DFT results

1. ordered W0.5Mo0.5S2 (space group P-6m2, no. 187): r²SCAN+D4 computed Kane energy parameter of the lowest vertical band-to-band transition 0.04 eV, computed blueshift of the optical absorption onset from the electronic band gap 0.56 eV
2. K3BP2 (space group C2/c, no. 15): r²SCAN+rVV10 computed Kane energy parameter of the lowest vertical band-to-band transition 0.00 eV
3. ZnIn2Te4 (zinc indium telluride) (space group I-42m, no. 121): r²SCAN+rVV10 computed Kane energy parameter of the lowest vertical band-to-band transition 5.11 eV, computed blueshift of the optical absorption onset from the electronic band gap 0.13 eV
4. YCuSe2 (space group P3m1): r²SCAN+rVV10 computed Kane energy parameter of the lowest vertical band-to-band transition 4.82 eV
5. B1 lithium chloride, gap: G0W0, wavelength: 157, thickness: 500: DFT-r2SCAN computed Kane energy parameter of the lowest vertical band-to-band transition 11.75 eV
6. Na4TiSe4 (space group Pnma, no. 62): r²SCAN+rVV10 computed Kane energy parameter of the lowest vertical band-to-band transition 0.11 eV
7. KHg2InO4 (space group C2/m, no. 12), gap: HSE06, wavelength: 589, thickness: 500: DFT-r2SCAN computed Kane energy parameter of the lowest vertical band-to-band transition 0.00 eV
8. CsGeI3 (cesium triiodogermanate) (space group Pmn2_1, no. 31): r²SCAN+rVV10 computed Kane energy parameter of the lowest vertical band-to-band transition 2.95 eV, computed blueshift of the optical absorption onset from the electronic band gap 0.11 eV
9. KLi2As (space group Pmmn, no. 59), gap: HSE06, wavelength: 589, thickness: 500: DFT-PBE computed Kane energy parameter of the lowest vertical band-to-band transition 0.81 eV
10. LaSbN2 (space group C2/c): r²SCAN+rVV10 computed Kane energy parameter of the lowest vertical band-to-band transition 0.00 eV
11. Na2LiInP2 (space group Ibam, no. 72): r²SCAN+rVV10 computed Kane energy parameter of the lowest vertical band-to-band transition 0.00 eV, computed blueshift of the optical absorption onset from the electronic band gap 0.39 eV
12. Ag6SbAsS6 (space group R3): DFT-r2SCAN computed Kane energy parameter of the lowest vertical band-to-band transition 0.14 eV